{"compound": "TiVSb", "space_group": "Pmmn", "method": "DFT (r2SCAN)", "number of 3d electrons per titanium atom in filled states": 3.1, "band center ε_3d − EF of occupied Ti states [eV]": -1.69, "number of 3d electrons per vanadium atom in filled states": 4.0, "band center ε_3d − EF of occupied V states [eV]": -1.68, "number of 5s electrons per antimony atom in filled states": 1.5, "band center ε_5s − EF of occupied Sb states [eV]": -10.65}
{"compound": "BaLa2Ru intermetallic", "space_group": "R-3m, No. 166", "method": "DFT (r2SCAN)", "number of 5p electrons per barium atom in filled states": 6.0, "band center ε_5p − EF of occupied Ba states [eV]": -14.65, "number of 5d electrons per lanthanum atom in filled states": 2.1, "band center ε_5d − EF of occupied La states [eV]": -1.55, "number of 4f electrons per lanthanum atom in filled states": 0.2, "band center ε_4f − EF of occupied La states [eV]": -1.55}
{"compound": "MgCu8Zn2 intermetallic", "space_group": "Immm, No. 71", "method": "DFT (r2SCAN)", "number of 3d electrons per copper atom in filled states": 9.8, "band center ε_3d − EF of occupied Cu states [eV]": -3.15, "number of 3d electrons per zinc atom in filled states": 10, "band center ε_3d − EF of occupied Zn states [eV]": -7.65}
{"compound": "C4H4N6O5", "space_group": "P21/c", "method": "r2SCAN+rVV10", "number of 2p electrons per carbon atom in filled states": 2.2, "carbon 2p band centre (filled states only, valence band top at zero) [eV]": -6.77, "number of 1s electrons per hydrogen atom in filled states": 0.4, "hydrogen 1s band centre (filled states only, valence band top at zero) [eV]": -8.33, "number of 2p electrons per oxygen atom in filled states": 4.4, "oxygen 2p band centre (filled states only, valence band top at zero) [eV]": -3.85}
{"compound": "Y2RhPt intermetallic", "space_group": "P4/mmm, No. 123", "method": "DFT (r2SCAN)", "number of 4d electrons per yttrium atom in filled states": 2.0, "band center ε_4d − EF of occupied Y states [eV]": -2.84, "number of 4d electrons per rhodium atom in filled states": 8.4, "band center ε_4d − EF of occupied Rh states [eV]": -2.41, "number of 5d electrons per platinum atom in filled states": 9.0, "band center ε_5d − EF of occupied Pt states [eV]": -3.67}
{"compound": "Ta2Cr3B4", "space_group": "P21/c", "method": "DFT (r2SCAN)", "number of 5d electrons per tantalum atom in filled states": 3.9, "band center ε_5d − EF of occupied Ta states [eV]": -3.84, "number of 3d electrons per chromium atom in filled states": 5.1, "band center ε_3d − EF of occupied Cr states [eV]": -2.81, "number of 2p electrons per boron atom in filled states": 2.6, "band center ε_2p − EF of occupied B states [eV]": -4.50}
{"compound": "CaPtBi", "space_group": "P63mc", "method": "DFT (r2SCAN)", "number of 5d electrons per platinum atom in filled states": 9.3, "band center ε_5d − EF of occupied Pt states [eV]": -2.79, "number of 6s electrons per bismuth atom in filled states": 1.8, "band center ε_6s − EF of occupied Bi states [eV]": -11.28, "number of 6p electrons per bismuth atom in filled states": 3.9, "band center ε_6p − EF of occupied Bi states [eV]": -2.95}
{"compound": "PdCu2Au3In3", "space_group": "P-62m", "method": "DFT (r2SCAN)", "number of 4d electrons per palladium atom in filled states": 9.4, "band center ε_4d − EF of occupied Pd states [eV]": -3.54, "number of 3d electrons per copper atom in filled states": 9.8, "band center ε_3d − EF of occupied Cu states [eV]": -2.88, "number of 5d electrons per gold atom in filled states": 9.7, "band center ε_5d − EF of occupied Au states [eV]": -4.94}
{"compound": "Ca2IrCu3Sn4 intermetallic", "space_group": "P-4m2, No. 115", "method": "DFT (r2SCAN)", "number of 5d electrons per iridium atom in filled states": 8.3, "band center ε_5d − EF of occupied Ir states [eV]": -2.56, "number of 3d electrons per copper atom in filled states": 9.8, "band center ε_3d − EF of occupied Cu states [eV]": -3.41, "number of 5s electrons per tin atom in filled states": 1.5, "band center ε_5s − EF of occupied Sn states [eV]": -7.73}
{"compound": "K4Cr2O7", "space_group": "C2", "method": "r2SCAN+U", "number of 3p electrons per potassium atom in filled states": 6.0, "potassium 3p band centre (filled states only, valence band top at zero) [eV]": -13.64, "number of 3d electrons per chromium atom in filled states": 4.0, "chromium 3d band centre (filled states only, valence band top at zero) [eV]": -4.89, "number of 2p electrons per oxygen atom in filled states": 4.9, "oxygen 2p band centre (filled states only, valence band top at zero) [eV]": -3.89}
{"compound": "Cs2(N3)Br", "space_group": "P4/mbm, No. 127", "method": "r2SCAN+rVV10", "number of 5p electrons per cesium atom in filled states": 6.0, "cesium 5p band centre (filled states only, valence band top at zero) [eV]": -7.21, "number of 2p electrons per nitrogen atom in filled states": 3.3, "nitrogen 2p band centre (filled states only, valence band top at zero) [eV]": -3.89, "number of 4p electrons per bromine atom in filled states": 5.8, "bromine 4p band centre (filled states only, valence band top at zero) [eV]": -1.26}
{"compound": "YPd2Ga", "space_group": "P63/mmc", "method": "DFT (r2SCAN)", "number of 4d electrons per yttrium atom in filled states": 1.9, "band center ε_4d − EF of occupied Y states [eV]": -2.61, "number of 4d electrons per palladium atom in filled states": 9.3, "band center ε_4d − EF of occupied Pd states [eV]": -3.43, "number of 4s electrons per gallium atom in filled states": 1.2, "band center ε_4s − EF of occupied Ga states [eV]": -6.79}
{"compound": "Y2MgPd9 intermetallic", "space_group": "P4/mmm, No. 123", "method": "DFT (r2SCAN)", "number of 4d electrons per yttrium atom in filled states": 2.0, "band center ε_4d − EF of occupied Y states [eV]": -2.77, "number of 4d electrons per palladium atom in filled states": 9.4, "band center ε_4d − EF of occupied Pd states [eV]": -2.52}
{"compound": "MgTaFe4 intermetallic", "space_group": "F-43m, No. 216", "method": "DFT (r2SCAN)", "number of 5d electrons per tantalum atom in filled states": 4.3, "band center ε_5d − EF of occupied Ta states [eV]": -2.42, "number of 3d electrons per iron atom in filled states": 6.8, "band center ε_3d − EF of occupied Fe states [eV]": -2.34}
{"compound": "Mg4Pd5Au intermetallic", "space_group": "P4/mmm, No. 123", "method": "DFT (r2SCAN)", "number of 4d electrons per palladium atom in filled states": 9.6, "band center ε_4d − EF of occupied Pd states [eV]": -3.05, "number of 5d electrons per gold atom in filled states": 9.8, "band center ε_5d − EF of occupied Au states [eV]": -4.11}
{"compound": "mercury cadmium telluride Hg4CdTe5", "space_group": "P3m1, No. 156", "method": "r2SCAN+rVV10", "number of 5p electrons per tellurium atom in filled states": 4.9, "band center ε_5p − EF of occupied Te states [eV]": -2.43}
{"compound": "magnesium scandium chromium sulfide Mg2ScCr3S8", "space_group": "R-3m, No. 166", "method": "DFT (r2SCAN)", "number of 3d electrons per scandium atom in filled states": 1.6, "number of 3d electrons per chromium atom in filled states": 4.6, "chromium 3d band centre (filled states only, valence band top at zero) [eV]": -1.84, "number of 3p electrons per sulfur atom in filled states": 4.9, "sulfur 3p band centre (filled states only, valence band top at zero) [eV]": -2.44}
{"compound": "C10H14MnO9", "space_group": "P-1, No. 2", "method": "r2SCAN+rVV10", "number of 3d electrons per manganese atom in filled states": 5.2, "manganese 3d band centre (filled states only, valence band top at zero) [eV]": -1.88, "number of 1s electrons per hydrogen atom in filled states": 0.5, "hydrogen 1s band centre (filled states only, valence band top at zero) [eV]": -7.62, "number of 2p electrons per carbon atom in filled states": 2.5, "carbon 2p band centre (filled states only, valence band top at zero) [eV]": -6.51}
{"compound": "Ta12O29(AsO4)", "space_group": "C2, No. 5", "method": "DFT (r2SCAN)", "number of 2p electrons per oxygen atom in filled states": 4.9, "band center ε_2p − EF of occupied O states [eV]": -2.52}
{"compound": "strontium iron oxide Sr2FeO4", "space_group": "I4/mmm, No. 139", "method": "r2SCAN+U", "number of 3d electrons per iron atom in filled states": 5.6, "band center ε_3d − EF of occupied Fe states [eV]": -6.28, "number of 2p electrons per oxygen atom in filled states": 5.2, "band center ε_2p − EF of occupied O states [eV]": -2.67}
{"compound": "mercury plutonium bromide HgPuBr6", "space_group": "C2/m, No. 12", "method": "r2SCAN+rVV10", "number of 5d electrons per mercury atom in filled states": 10, "mercury 5d band centre (filled states only, valence band top at zero) [eV]": -5.86, "number of 6d electrons per plutonium atom in filled states": 2.2, "number of 5f electrons per plutonium atom in filled states": 5.0, "plutonium 5f band centre (filled states only, valence band top at zero) [eV]": -1.29, "number of 4p electrons per bromine atom in filled states": 5.3}
{"compound": "Ti2Bi intermetallic", "space_group": "I4/mmm, No. 139", "method": "DFT (r2SCAN)", "number of 3d electrons per titanium atom in filled states": 2.9, "band center ε_3d − EF of occupied Ti states [eV]": -1.49, "number of 6s electrons per bismuth atom in filled states": 1.7, "band center ε_6s − EF of occupied Bi states [eV]": -11.54, "number of 6p electrons per bismuth atom in filled states": 3.9, "band center ε_6p − EF of occupied Bi states [eV]": -3.24}
{"compound": "Ba3CaLa2Cu6O13", "space_group": "Cm, No. 8", "method": "r2SCAN+U", "number of 3d electrons per copper atom in filled states": 9.2, "copper 3d band centre (filled states only, valence band top at zero) [eV]": -3.90, "number of 2p electrons per oxygen atom in filled states": 5.1, "oxygen 2p band centre (filled states only, valence band top at zero) [eV]": -2.44}
{"compound": "bismuth platinum oxide Bi3Pt3O11", "space_group": "Pn-3, No. 201", "method": "DFT (r2SCAN)", "number of 2p electrons per oxygen atom in filled states": 4.9, "band center ε_2p − EF of occupied O states [eV]": -4.13}
{"compound": "palladium zirconium fluoride PdZrF6", "space_group": "P-31c, No. 163", "method": "DFT (r2SCAN)", "number of 4d electrons per palladium atom in filled states": 8.2, "palladium 4d band centre (filled states only, valence band top at zero) [eV]": -1.24, "number of 4d electrons per zirconium atom in filled states": 1.5, "zirconium 4d band centre (filled states only, valence band top at zero) [eV]": -4.39, "number of 2p electrons per fluorine atom in filled states": 5.6, "fluorine 2p band centre (filled states only, valence band top at zero) [eV]": -3.42}
{"compound": "GST124 (GeSb2Te4)", "space_group": "R3m, No. 160", "method": "r2SCAN+rVV10", "number of 5s electrons per tellurium atom in filled states": 1.9, "tellurium 5s band centre (filled states only, valence band top at zero) [eV]": -11.57, "number of 5p electrons per tellurium atom in filled states": 4.2, "tellurium 5p band centre (filled states only, valence band top at zero) [eV]": -3.12}
{"compound": "NiRhPt intermetallic", "space_group": "I4mm, No. 107", "method": "DFT (r2SCAN)", "number of 3d electrons per nickel atom in filled states": 8.7, "band center ε_3d − EF of occupied Ni states [eV]": -2.26, "number of 4d electrons per rhodium atom in filled states": 8.2, "band center ε_4d − EF of occupied Rh states [eV]": -2.86, "number of 5d electrons per platinum atom in filled states": 9.0, "band center ε_5d − EF of occupied Pt states [eV]": -3.58}
{"compound": "sodium gallium hydride Na3GaH6", "space_group": "Cmc21, No. 36", "method": "DFT (r2SCAN)", "number of 4s electrons per gallium atom in filled states": 0.9, "gallium 4s band centre (filled states only, valence band top at zero) [eV]": -7.71, "number of 4p electrons per gallium atom in filled states": 2.1, "gallium 4p band centre (filled states only, valence band top at zero) [eV]": -3.25, "number of 1s electrons per hydrogen atom in filled states": 1.3, "hydrogen 1s band centre (filled states only, valence band top at zero) [eV]": -2.56}
{"compound": "K2PrZr(PO4)3", "space_group": "P213, No. 198", "method": "DFT (r2SCAN)", "number of 3p electrons per phosphorus atom in filled states": 1.0, "phosphorus 3p band centre (filled states only, valence band top at zero) [eV]": -4.70, "number of 2p electrons per oxygen atom in filled states": 5.0, "oxygen 2p band centre (filled states only, valence band top at zero) [eV]": -2.41}
{"compound": "strontium indium rhodium oxide Sr2InRhO5", "space_group": "Cmc21, No. 36", "method": "DFT (r2SCAN)", "number of 5s electrons per indium atom in filled states": 0.6, "indium 5s band centre (filled states only, valence band top at zero) [eV]": -5.95, "number of 5p electrons per indium atom in filled states": 0.7, "indium 5p band centre (filled states only, valence band top at zero) [eV]": -4.29, "number of 4d electrons per rhodium atom in filled states": 7.4, "rhodium 4d band centre (filled states only, valence band top at zero) [eV]": -2.17}
{"compound": "bismuth palladium oxide Bi2Pd3O8", "space_group": "C2/m, No. 12", "method": "DFT (r2SCAN)", "number of 6s electrons per bismuth atom in filled states": 1.8, "bismuth 6s band centre (filled states only, valence band top at zero) [eV]": -9.41, "number of 6p electrons per bismuth atom in filled states": 1.3, "bismuth 6p band centre (filled states only, valence band top at zero) [eV]": -4.80, "number of 4d electrons per palladium atom in filled states": 8.1, "palladium 4d band centre (filled states only, valence band top at zero) [eV]": -3.93}
{"compound": "LaCm3O4Cl4", "space_group": "Amm2", "method": "DFT (r2SCAN)", "Cm 5f orbital occupancy per atom": 7.1, "center of gravity of occupied Cm 5f states relative to the valence band edge Ev [eV]": -0.99, "number of 2p electrons per oxygen atom in filled states": 4.8, "oxygen 2p band centre (filled states only, valence band top at zero) [eV]": -2.20, "number of 3p electrons per chlorine atom in filled states": 5.4, "chlorine 3p band centre (filled states only, valence band top at zero) [eV]": -2.69}